Simulation summary

compound  space group  system  functional  remark  result
rutile SnO2  P42/mnm  Ca on Sn's site, net spin 3 μB at charge +1 and 2 μB at charge 0  r²SCAN  the spin is unsure; a lower electronic state was found; one charge would lose its carrier to a band; such barriers missed their lab check, and real ones can be far lower  nonradiative electron capture barrier in the Marcus approximation, charge state +1 before capture 2.09 eV; hole capture barrier Eb (classical, CCD, initial charge state q = 0) 0.30 eV; Marcus barrier for hole capture in charge state 0 0.30 eV
surface reaction SiH₂Cl₂_ad → SiHCl₂_ad + H_ad on Si-terminated TaSi₂(10-12) in the presence of 7.9 coadsorbed Br per nm²  -  1.53 nm² cell  r²SCAN+rVV10//rev-vdW-DF2  the same calculation in rev-vdW-DF2 missed its lab check on clean surfaces' barriers; the layer has a lower arrangement that the search missed; the surface itself rearranges; the layer rearranges into a higher form than its reference, and a lower one may exist; may include a further rebuilding of the surface; the barrier may be far too high, as the top wasn't joined to the reactant; no saddle, as the path falls straight to the products  apparent barrier along the proposed path, referenced to the gas-phase reactant 1.27 eV